{"compound": "triclinic W3TaS5Se3", "space_group": "P1", "system": "neutral vacancy on the Se sublattice (V_Se) (site 1 of 3), 24-atom cell, chemical potentials of the pure elements", "method": "rev-vdW-DF2", "remark": "doubtful: it includes the strain energy of another functional's geometry", "formation energy E_f [eV]": 3.1}
{"compound": "SrTeO4", "space_group": "C2/c", "system": "neutral Sr-on-Te antisite, 24-atom cell, from the pure elements", "method": "AM05", "remark": "doubtful: it includes the strain energy of another functional's geometry", "formation energy E_f [eV]": 2.9}
{"compound": "tetragonal InPd2Hf", "space_group": "P4/mmm", "system": "neutral vacancy on the Pd sublattice (V_Pd), 32-atom cell, chemical potentials of the pure elements", "method": "PBEsol", "formation energy E_f [eV]": 1.8}
{"compound": "Sc2PbZrO6", "space_group": "R3", "system": "neutral Zr-on-Sc antisite (site 1 of 2), 70-atom cell, from the pure elements", "method": "SevenNet-l3i5 (machine-learned potential)", "formation energy E_f [eV]": 0.6}
{"compound": "tetragonal AlPtLaSi2", "space_group": "I4mm", "system": "neutral vacancy on the La sublattice (V_La), 45-atom cell, chemical potentials of the pure elements", "method": "PBEsol", "formation energy E_f [eV]": 4.0}
{"compound": "trigonal TaHf2S4Se2", "space_group": "P3m1", "system": "neutral vacancy on the S sublattice (V_S) (site 2 of 4), 36-atom cell, chemical potentials of the pure elements", "method": "r²SCAN", "remark": "doubtful: it includes the strain energy of another functional's geometry", "formation energy E_f [eV]": 2.7}
{"compound": "La2Pd3NiGa2", "space_group": "P3m1", "system": "neutral Ni-on-Ga antisite (next to 3 Ni and 3 Pd), 32-atom cell, from the pure elements", "method": "HSE06", "remark": "doubtful: it includes the strain energy of another functional's geometry", "formation energy E_f [eV]": 1.4}
{"compound": "hexagonal PtCo6Ir", "space_group": "P-6m2", "system": "neutral antisite Pt on the Co sublattice (Pt_Co) (site 1 of 2), 24-atom cell, chemical potentials of the pure elements", "method": "PBEsol", "formation energy E_f [eV]": 0.2}
{"compound": "tetragonal MnHf4", "space_group": "I4/m", "system": "neutral C interstitial (C_i), 25-site supercell, μ_Hf at the Hf-rich limit", "method": "WC", "remark": "doubtful: it includes the strain energy of another functional's geometry", "formation energy E_f [eV]": -1.8}
{"compound": "tetragonal CuSrF4", "space_group": "I4/mcm", "system": "neutral vacancy on the Sr sublattice (V_Sr), 24-atom cell, chemical potentials of the pure elements", "method": "PBEsol", "formation energy E_f [eV]": 10.5}
{"compound": "tetragonal BiSn2In9", "space_group": "P4/mmm", "system": "neutral interstitial In (In_i), 24-atom cell, chemical potentials of the pure elements", "method": "HSE06", "remark": "doubtful: it includes the strain energy of another functional's geometry", "formation energy E_f [eV]": 1.3}
{"compound": "trigonal Hf2ScBa3O9", "space_group": "P-3m1", "system": "neutral N interstitial (N_i), 30-atom cell, chemical potentials of the pure elements", "method": "HSE06", "remark": "doubtful: it includes the strain energy of another functional's geometry", "formation energy E_f [eV]": 0.9}
{"compound": "Ag2SnGeTe4", "space_group": "Fmm2", "system": "neutral Te vacancy (site 1 of 2), 32-atom cell, from the pure elements", "method": "HSE06", "remark": "doubtful: it includes the strain energy of another functional's geometry", "formation energy E_f [eV]": 0.5}
{"compound": "rhombohedral TaLaCa2O6", "space_group": "R-3", "system": "neutral vacancy on the O sublattice (V_O), 30-atom cell, chemical potentials of the pure elements", "method": "r²SCAN", "formation energy E_f [eV]": 6.9}
{"compound": "Y2HfN3", "space_group": "I4/mmm", "system": "neutral Hf-on-Y antisite, 30-atom cell, from the pure elements", "method": "r²SCAN", "formation energy E_f [eV]": 0.2}
{"compound": "tetragonal CoFeBaP2", "space_group": "I-4m2", "system": "neutral antisite Fe on the Co sublattice (Fe_Co), 25-atom cell, chemical potentials of the pure elements", "method": "vdW-DF-cx", "remark": "doubtful: it includes the strain energy of another functional's geometry", "formation energy E_f [eV]": 0.1}
{"compound": "MgHgS2", "space_group": "Pmc21", "system": "neutral Mg vacancy, 32-atom cell, from the pure elements", "method": "PBEsol+D3(BJ)", "remark": "doubtful: it includes the strain energy of another functional's geometry", "formation energy E_f [eV]": 6.0}
{"compound": "tetragonal Cu3Sr2Se2O2", "space_group": "I4/mmm", "system": "neutral vacancy on the Sr sublattice (V_Sr), 36-atom cell, chemical potentials of the pure elements", "method": "HSE06", "remark": "doubtful: it includes the strain energy of another functional's geometry", "formation energy E_f [eV]": 6.0}
{"compound": "rhombohedral CrBiF6", "space_group": "R-3", "system": "neutral antisite Bi on the Cr sublattice (Bi_Cr), 32-atom cell, chemical potentials of the pure elements", "method": "AM05", "remark": "doubtful: it includes the strain energy of another functional's geometry", "formation energy E_f [eV]": 1.6}
{"compound": "rhombohedral AlInPAs", "space_group": "R3m", "system": "neutral antisite Al on the P sublattice (Al_P) (next to 1 Al and 3 In), 32-atom cell, chemical potentials of the pure elements", "method": "PET-OMat-S (machine-learned potential)", "formation energy E_f [eV]": 2.8}
{"compound": "rhombohedral Ti2CGe", "space_group": "R-3m", "system": "neutral interstitial C (C_i), 28-atom cell, chemical potentials of the pure elements", "method": "PET-OMAD-S (machine-learned potential)", "formation energy E_f [eV]": 1.5}
{"compound": "SrAsH", "space_group": "R3m", "system": "neutral As vacancy, 36-atom cell, from the pure elements", "method": "PBEsol", "remark": "doubtful", "formation energy E_f [eV]": 1.8}
{"compound": "orthorhombic WTaSi", "space_group": "Pnma", "system": "neutral vacancy on the W sublattice (V_W), 24-atom cell, chemical potentials of the pure elements", "method": "r2SCAN+SOC", "remark": "doubtful: it includes the strain energy of another functional's geometry", "formation energy E_f [eV]": 0.9}
{"compound": "trigonal HgNaRbF6", "space_group": "P312", "system": "neutral interstitial F (F_i), 27-atom cell, chemical potentials of the pure elements", "method": "SevenNet-l3i5 (machine-learned potential)", "formation energy E_f [eV]": 0.3}